PBE gives PbGe (F-43m) (on the lattice of PbSn) a computed band gap of 0.00 eV.
Experimentally, ZrO2 (phase not stated) has a band gap of 6.0 eV (298 K). r²SCAN predicts that ferroelectric orthorhombic ZrO2 has a computed band gap of 4.39 eV.